{"formula": "diffusion of the substitutional P–Al-vacancy pair along the Σ3 (111)[1-10] STGB of CsCl-type RhAl", "xc": "r2SCAN", "remark": "not checked against measurements", "E_segr vs the same defect in bulk RhAl (<0 = bound) [eV]": -1.79}